Simulation summary

When a threefold-coordinated Si atom with one dangling bond and three O neighbours, near the interface between SiO2 and Si(111) (4.8 Å into the amorphous SiO2 from interface 2) is calculated with hybrid DFT (HSE06) (remark: one site in one model; one charge is only metastable; this method missed its lab check), the transition level above valence band of Si (0/-1) is 1.96 eV, the transition level below conduction band of Si (0/-1) is -0.84 eV, the transition level above valence band of amorphous SiO2 (0/-1) is 5.55 eV and the transition level below conduction band of amorphous SiO2 (0/-1) is 1.92 eV.